First-principles data

* MoN2 (P63/mmc), +2.4% uniaxial strain parallel to [11-20]: GGA-PBEsol lowest Γ-point phonon frequency excluding acoustic modes (imaginary reported as negative) 159.5 1/cm, directionally averaged lattice thermal conductivity κL at 300 K 115.9 W/m-K, κL perpendicular to c at 300 K 114.7 W/m-K, κL along the c axis at 300 K 118.3 W/m-K, average lattice thermal conductivity of the isotopically pure crystal at 300 K 159.4 W/m-K